| Compound | Space group | System | Functional | Remark | Result |
|---|---|---|---|---|---|
| the aqueous cleavage of the Si-H bond of Si(SiH3)2(OH)-H (a cluster model of silicon) by NH2O⁻ | - | 3 further explicit waters, etchant at 1 mol/L, associative path | ωB97M-V/SMD//B3LYP-D4 | this method missed its lab check; the change with temperature is unreliable | Gibbs energy barrier at 80 °C (largest rise from the reactants or any minimum reached first) 54.7 kJ/mol; log10 of the Eyring rate per bond in s⁻¹ (80 °C, 1 mol/L of etchant) 4.8 |
| cubic yttrium sesquioxide | - | F-on-O substitution, spin state with total moment 1 μB for defect charge 0 and 0 μB for defect charge -1, metastable form of the defect at charge -1 | DD-r²SCAN | - | mass-weighted displacement ΔQ between the charge states (0/-1) 2.15 amu^½ Å; largest displacement of an atom between the charge states (0/-1) 0.13 Å |
| luzonite Ga3AlAs4 | P-43m | Ge on As's site, an ordered alloy | DFT-HSE06 | may be too deep; not checked against measurements | transition level above valence band (0/-1) 0.28 eV; transition level below conduction band (0/-1) 1.39 eV |
| gaseous NbMe5 | - | name: pentamethylniobium | binary-encounter-Bethe (BEB) theory on G0W0 levels//ωB97X-D3(BJ) | not checked against measurements | total electron-impact ionization cross section at 70 eV 23.3 Å²; total electron-impact ionization cross section at 100 eV 22.3 Å²; total electron-impact ionization cross section at 200 eV 17.2 Å²; total electron-impact ionization cross section at 500 eV 9.93 Å²; total electron-impact ionization cross section at 1000 eV 5.97 Å² |
| gaseous CH2CCHCHCHCCH | - | 10 Pa in 100 Pa of N2 | unimolecular rate theory on CCSD(T)//PBE0-D3(BJ) | the same calculation in ωB97M-V missed its lab check on main-group rates; faster routes may be missing | log10 of an upper bound on the total one-step unimolecular decomposition rate in s⁻¹ (100 °C) -31.2; log10 of an upper bound on the total one-step unimolecular decomposition rate in s⁻¹ (200 °C) -21.1; log10 of an upper bound on the total one-step unimolecular decomposition rate in s⁻¹ (300 °C) -14.4; log10 of an upper bound on the total one-step unimolecular decomposition rate in s⁻¹ (400 °C) -9.7; temperature at which an upper bound on the total one-step unimolecular decomposition rate reaches 0.01 s⁻¹ 670 °C |
| bare monoclinic ZrO2(-111) | - | Si atom (bonded to 2 H and I, and to O of the surface) of intact adsorbed SiH2I2, coverage 0.75 per nm² | r²SCAN on r²SCAN+rVV10 geometries | partly dissociated, with a bond stretched by over 18%; at best metastable, as a reacted form is lower | Bader charge of Si (ground state) 2.62 e; Bader charge of Si (with the core hole, counting its charge) 1.82 e; adsorbate's gain of Bader electrons with the core hole (which overstates the charge transfer) 0.32 |
| 4H-carborundum | P6$_{3}$mc, no. 186 | Be-on-C substitution, 4H, quasi-cubic C site, q = +3, S = 1/2, approx. C1 symmetry | DFT-HSE06 | - | net spin on all the Be atoms 0.10 electrons; net spin on all the C atoms 0.27 electrons; net spin on all the Si atoms 0.63 electrons |
| monolayer of MoS2, then modified (S replaced by Cl: 8.6 per nm²) | - | recoil ejection of MoCl from the surface, kick along the outward normal to the group MoCl as a whole with ligands that it shared with its neighbours, which has 3 Mo-S, 2 Mo-Cl and 2 Cl-Mo bonds to the surface and whose Mo lies 1.97 Å below the highest atom, 1.40 nm² cell at 0 K, one trajectory after a recoil of 12.84 eV | r²SCAN molecular dynamics | - | gain in potential energy (at 13.7 fs) 3.13 eV; gain in potential energy (at 27.91 fs) 5.59 eV; gain in potential energy (at 47.71 fs) 6.82 eV; gain in potential energy (at 68.32 fs) 7.35 eV; gain in potential energy (at 92.84 fs) 7.56 eV; gain in potential energy (at 117.77 fs) 7.71 eV |
| diamond cubic elemental silicon | Fd$\bar{3}$m, no. 227 | Bi–vacancy pair, charge 0, spin 1/2, about Cs symmetry, nucleus: Si with 4 Si at 2.36 Å, 6.66 Å from the atom with the most spin | r²SCAN on HSE06 geometries | the ground state is unsure; may be spin-contaminated; rough, as it's sensitive to the k-mesh; the isotropic part lacks core polarization | isotropic ²⁹Si hyperfine coupling a 24.1 MHz; axial ²⁹Si hyperfine coupling b (A∥ = a + 2b) 4.06 MHz |
| amorphous Ga-Zn-O with Ga:Zn = 1:1 | - | Zn atom (bonded to 5 O; 2.01 Å from the defect) at an O vacancy (charge +2; the missing O was bonded to 2 Ga and 1 Zn; nearest metals Zn at 2.0 Å, Ga at 2.2 Å, Ga at 2.9 Å, Zn at 3.3 Å and Ga at 3.5 Å) | DFT-r2SCAN | not checked against measurements; a learned potential made the glass; without the cell's charged background, about 0.2 eV higher per unit of positive charge; with the core hole its sign may differ | initial-state Zn 1s binding-energy shift (relative to its element's mean in the defect-free film) 0.09 eV; initial-state Zn 1s binding-energy shift (relative to the same atom without the defect) 0.08 eV |
| amorphous oxide with a metal composition of In:Ga:Zn = 1:1:2 | - | O atom (neighbours Ga at 1.88 Å (which has 4 O), Ga at 1.91 Å (3 O), Zn at 2.01 Å (4 O); 5.33 Å from the defect) at an O vacancy holding one H (charge 0; as H on metal; the missing O was bonded to 2 Ga and 1 Zn; nearest metals Ga at 1.5 Å, Zn at 2.0 Å, In at 3.0 Å, Zn at 3.2 Å and Zn at 3.3 Å) | HSE06 on r²SCAN geometries | a learned potential made the glass; this form is never the stable one in HSE06 | net s spin on the atom (in its PAW sphere) 0.012 electrons; net p spin on the atom (in its PAW sphere) 0.047 electrons |
| aqueous equilibrium [Hg(SO4)(H2O)5] + SO4²⁻ ⇌ [Hg(SO4)2(H2O)4]²⁻ + H2O | - | ligand, in any protonation state: sulfate | PBE0-D3(BJ)/SMD//B3LYP-D4 with 12 explicit outer waters | the same calculation in ωB97M-V/SMD missed its lab check; the method's mean absolute error on like measurements is 3.3 log units | log10 of the binding constant at 25 °C 1.6 |
| amorphous Ga-Zn-O with Ga:Zn = 1:5 | - | O atom (bonded to 4 Zn; 3.72 Å from the defect) at interstitial H (charge -1; as a hydroxyl; nearest metals Zn at 2.5 Å, Zn at 2.5 Å, Zn at 2.8 Å, Zn at 2.9 Å and Ga at 3.0 Å) | HSE06 on r²SCAN geometries | such values missed their lab check; a learned potential made the glass; metals trap two of the electrons, and in HSE06 such forms are almost never as stable as charge +1; includes a lasting rearrangement of the glass | quadrupole coupling C_Q of ¹⁷O -1.14 MHz |
| amorphous Ga2O3 | - | O atom (bonded to 3 Ga; 2.41 Å from the defect) at interstitial H (charge -1; as H on metal; nearest metals Ga at 1.6 Å, Ga at 2.0 Å, Ga at 2.7 Å, Ga at 2.9 Å and Ga at 2.9 Å) | DFT-r2SCAN | such values missed their lab check; a learned potential made the glass; usually not the lowest form at this charge | quadrupole coupling C_Q of ¹⁷O 5.56 MHz; field-gradient asymmetry η 0.26 |
| Mo bulk diffusion in W (bcc) | - | - | DFT-PBEsol | the same calculation in r2SCAN missed its lab check | energy of the substitutional Mo above the most stable state of Mo there 0.00 eV; energy of the pair of substitutional Mo and a vacancy on W sites above the most stable state of Mo there 3.36 eV |
| an O vacancy in amorphous InGaZnO4 of low density (5.24 g/cm³) | - | - | HISS | a learned potential made the glass; not checked against measurements | standard deviation over sites of the transition level (+2/0) 0.45 eV |
| amorphous oxide with a metal composition of In:Ga:Zn = 1:2:1 | - | hydroxyl's O at interstitial H (charge -1; with two electrons trapped on metals) | DFT-r2SCAN | such values missed their lab check; a learned potential made the glass; some sites may ionize in a larger cell; most sites include a lasting rearrangement of the glass; most sites are probably less stable than at charge +1 | size of the quadrupole coupling C_Q of ¹⁷O (mean over the 5 sites where it's bonded to 2 In and 1 Ga) 5.30 MHz |
| Si-terminated bare CoSi$_{2}$(111) surface (outermost trilayer Si-Co-Si) | - | surface Si atom (bonded to H, 3 Co and 3 Si, and to Si of the adsorbate; 0.1 Å below the adsorbate-free surface's top heavy atom) beside intact adsorbed SiH3, surface concentration Γ = 0.91 nm⁻² | RPBE ΔSCF on r²SCAN+rVV10 geometries | its lab check passed, but had no case like this | core-level Si 2p3/2 binding energy (from the Fermi level, calibrated to one measured line) 99.53 eV; core-level Si 2p3/2 binding-energy shift (relative to the substrate's own line) 0.03 eV |
| near-interface trivalent silicon (two Si back bonds, one O back bond), HfO$_{2}$ on Si(001) | - | 0.6 Å into the Si from interface 2, the lower (001) face of Si against HfO2, total charge 0, reaction: Si• + H2O → Si-OH + H | r²SCAN+rVV10 | one path at one site in one model; the released atom ends up bonded, not free; more than one step, with one saddle converged; not checked against measurements | energy of the transition state relative to the neutral dangling bond alone and H2O in the gas 0.18 eV |
| SiHCl$_{3}$ adsorption complex on hydroxylated rutile SnO$_{2}$(110) (4.7 terminal OH/nm², 4.7 bridging OH/nm²) | - | adsorbed as the whole molecule, 0.78 per square nanometre | r²SCAN+rVV10 | - | deformation energy of the surface 0.01 eV; deformation energy of the adsorbate 0.01 eV; interaction energy of the deformed adsorbate and surface -0.50 eV; nonlocal dispersion term of the adsorption energy -0.32 eV; zero-point energy change on adsorption 0.02 eV; highest harmonic wavenumber of the adsorbate 2350 cm-1 |
| gas-phase silylation reaction PtCl₂(CO)₂ + Si₂Cl₆ → Pt(SiCl₃)Cl(CO)₂ + SiCl₄ | - | - | ωB97X-D3(BJ) | - | Pt-Cl distance (reacting bond in the first reactant) 2.28 Å; Pt-Cl Mayer bond order (reacting bond in the first reactant) 0.81; Hirshfeld charge on the Pt in the first reactant 0.33 e; Si-Si distance (reacting bond in the second reactant) 2.31 Å; Si-Si Mayer bond order (reacting bond in the second reactant) 0.90; Hirshfeld charge on the Si at the reaction site in the second reactant 0.24 e |
| wurtzite cadmium monosulfide | P6$_{3}$mc, no. 186 | vanadium-on-Cd substitution | DD-RSH-CAM | this method missed its lab check on levels | emission width at 300 K (hole capture at charge 0) 0.46 eV |
| m-HfO$_{2}$($\bar{1}$11) surface with mixed hydroxylation, 2.3 bridging and 2.3 terminal OH per nm² | - | reaction O-SiH2(NEt2)* + H2O → O-SiH2(OH)* + HNEt2 (co-reactant's ligand exchange; following O-H* + SiH2(NEt2)2 → O-SiH2(NEt2)* + HNEt2; the grafted Si is bonded to one O of the surface), 1.31 nm² slab cell | RPBE//r²SCAN+rVV10 | not checked against measurements | adsorption energy before reaction (negative if bound) -0.46 eV; reaction energy (from the separated reactants to the separated products) -1.28 eV; reaction energy (from the separated reactants to the separated products, at the best site found) -1.23 eV |
| amorphous In-Ga oxide (In:Ga = 2:1) | - | O atom (bonded to 3 In; 3.76 Å from the defect) at an O vacancy (charge +2; the missing O was bonded to 2 In and 1 Ga; nearest metals Ga at 2.0 Å, In at 2.3 Å, In at 2.6 Å, Ga at 2.9 Å and Ga at 3.7 Å) | LAK on r²SCAN geometries | such values missed their lab check; a learned potential made the glass | quadrupole coupling C_Q of ¹⁷O 5.84 MHz |